RbScIn2Cl6 (space group R3); DFT (PBEsol); hole effective mass (harmonic mean over directions): 1.953 m_e; G_VRH: 2.52 GPa; Young's modulus (Voigt–Reuss–Hill average): 7.17 GPa; elastic modulus C11: 25.34 GPa; elastic modulus C12: 22.01 GPa
ZnSc2GeO6 (space group P-3m1); BEEF-vdW; calculated band gap: 0.0 eV